Computed values

Q: What does DFT (r2SCAN) give for the Nd4O5Se(01-12) surface (space group P-3m1) (remark: on (01−12), C next to Nd, H to O)?
A: The energy of CH4's fragments side by side in r2SCAN is 0.39 eV.